Calculated properties

Compound  Symmetry  Case  Functional  Remark  Result
wurtzite Al0.67Sc0.33N doped with 4.17% Y on the cation sites  -  stress-free, one quasi-random Al30Sc16Y2N48 cell  r2SCAN+rVV10  not checked against measurements  unit-cell edge length a 3.296 angstrom; lattice parameter c 5.001 angstrom
β-Si3N4  P63/m, hexagonal  Ge_Si-H_i pair, charge +1, C1 symmetry, atom: the defect's H, with 1 N as neighbours  r2SCAN meta-GGA  -  Einstein wavenumber ν̃_E in the stiffest direction with the remaining atoms held fixed 2393 cm⁻¹; Einstein wavenumber along the intermediate principal axis (all other atoms fixed) 1369 cm⁻¹; lowest principal Einstein frequency of the atom with the rest of the lattice held fixed 1347 cm⁻¹